1. TaGeH (101̄1) [P6̄m2, #187]: r²SCAN surface energy 1.95 J/m2
2. Fe₄CoGe (110) [P4/mmm, #123]: GGA-PBEsol surface energy 2.12 J/m2
3. Na₂ZrTeO₆ (112̄) [P2₁/c, #14]: r²SCAN surface energy 1.43 J/m2
4. Pb₃SnO₈ (001) [Immm, #71]: r²SCAN surface energy 0.91 J/m2
5. CaRh₆As₄ (101̄1) [P6̄m2, #187]: r²SCAN surface energy 1.32 J/m2
6. B2 PdBe (211) [Pm3̄m, #221]: r²SCAN surface energy 1.92 J/m2
7. SrDy₂O₄ (111) [Fd3̄m, #227]: r²SCAN (remark: perhaps lowered by a distortion) surface energy 1.37 J/m2
8. Al₄SbP₃ (100) [P4̄3m, #215]: r²SCAN surface energy 1.15 J/m2